DFT results

orthorhombic VW2N3 [Amm2, No. 38], strained +4.5% in shear between [010] and [100] | DFT-PBE | electronic density of states near the Fermi level (within about 0.2 eV) 0.517 states/eV per atom | E_strained − E_unstrained 9.899 meV atom⁻¹ | shear component of the stress tensor 7.073 GPa